With optB88-vdW//rev-vdW-DF2, we obtain for the reaction CH3OH* → CH3* + OH* on Ru(10-15) precovered with 2.4 Me-amd per nm² (1.69 nm² cell, Me-amd: N,N'-dimethylacetamidinate) (remark: the same calculation in rev-vdW-DF2 missed its lab check on clean surfaces' barriers; the clean surface was searched harder than the layer; the clean surface's cell may differ in width) a coverage-induced shift of the transition-state energy from its clean-surface value, both relative to the gas phase of 0.50 eV.